CoGa3(BO3)4 in R32
functional: r2SCAN
B_0: 221 GPa

AlAg2Zr2 in I4/mmm, #139
functional: r2SCAN
B_0: 106 GPa

MoZr4Ge3 in I4/mcm, #140
functional: r2SCAN
B_0: 148 GPa

Cr2Si9C9P4 in R3m, #160
functional: r2SCAN
B_0: 205 GPa

LiGaS2 in Pna21
functional: r2SCAN
B_0: 47 GPa